Simulation summary

We ran r²SCAN on cleavage along a (100) plane doped with Al at Cu sites in Cu (space group Fm3̄m, cubic) (3.92 Al atoms/nm² (1 per 4 primitive surface cells), charge-neutral supercell, cleaved between atomic layers 1.79 Å apart) (remark: not checked against measurements) and found that its change in the rigid work of separation per Al atom (from the pure crystal's) is -0.07 eV, its peak traction (in rigid separation) is 23.2 GPa and its relative change in the peak traction (from the pure crystal's) is -1.3 %.
We ran PBEsol on rescaled r²SCAN geometries on cleavage along a (110) plane doped with Al at Ni sites in NiAl (space group Pm3̄m, cubic) (areal density 2.16 Al nm⁻² (1 in every 4 primitive cells of the plane), uncharged cell, interlayer spacing at the cut 2.02 Å, Ni and Al exposed on both surfaces) (remark: not checked against measurements) and found that its change in the rigid work of separation per Al atom (from the pure crystal's) is -0.88 eV, its peak traction (in rigid separation, estimated at r2SCAN's peak opening) is 25.4 GPa and its relative change in the peak traction (from the pure crystal's, estimated at r2SCAN's peak opening) is -6.1 %.